Computed values

r²SCAN predicts that an O atom (bonded to 2 In and 2 Ga at 1.87 to 2.23 Å) in amorphous In-Ga mixed oxide with a molar In-to-Ga ratio of 1:1 (defect-free, quenched sample 6) (remark: such values missed their lab check; a learned potential made the glass) has a quadrupole coupling C_Q of ¹⁷O of 2.47 MHz and a field-gradient asymmetry η of 0.51.
HSE06 on r2SCAN geometries predicts that an O atom (bonded to 3 Ga at 1.82 to 2.01 Å) in amorphous Ga-Zn mixed oxide with a molar Ga-to-Zn ratio of 5:1 (defect-free, quenched sample 7) (remark: such values missed their lab check; a learned potential made the glass) has a quadrupole coupling C_Q of ¹⁷O of 5.25 MHz.